Calculated properties

| Formula | Space group | Case | Method | Minimum La–C interatomic distance in charge state +1 [Å] | off-center displacement of La (charge state +1) [Å] | Minimum La–C interatomic distance in charge state 0 [Å] | off-center displacement of La (charge state 0) [Å] | Minimum La–C interatomic distance in charge state -1 [Å] | off-center displacement of La (charge state -1) [Å] |
|---|---|---|---|---|---|---|---|---|---|
| 3C-SiC | F-43m | La on Si's site | HSE | 2.29 | 0.25 | 2.29 | 0.23 | 2.28 | 0.02 |